DFT results

PBEsol + dilute-defect thermodynamics gives YSi in Cmcm (0.2 at.% excess Si) (remark: the same calculation in r2SCAN missed its lab check on diffusion in compounds) an E<sub>a</sub>^eff (Y_i, b axis, 300 °C), formation + migration of 9.04 eV.
r2SCAN + dilute-defect thermodynamics predicts that Al<sub>2</sub>Y in Fd-3m (0.2 at.% excess Y) (remark: this method missed its lab check on diffusion in compounds; a lower path may exist) has a Q<sub>eff</sub> (300 °C, Y interstitial, formation + migration) of 5.22 eV.